Compound	System	Functional	Remark	Result
clean (0001) surface of ruthenium	reaction Ru(tmm)(CO)3 → Ru(tmm)(CO)3* (between the inhibitors; Ru(tmm)(CO)3 = tricarbonyl(trimethylenemethane)ruthenium) at a full inhibitor layer of trimethylamine (bound by NMe3 → C3H8N* + ½ H2; 3.2 per nm²), less one molecule per cell,, 1.57 nm² cell	rev-vdW-DF2//r2SCAN+rVV10	not checked against measurements; other bonds change too	E(adsorbed products) − E(separated reactants) -2.81 eV
conversion of adsorbed CH₃C(CH₂)O and adsorbed oxygen into adsorbed CH₃C(CH)O and adsorbed OH on Mo(110)	-	r2SCAN+rVV10//rev-vdW-DF2	not checked against measurements	ΔE of reaction with adsorbates at infinite separation 0.65 eV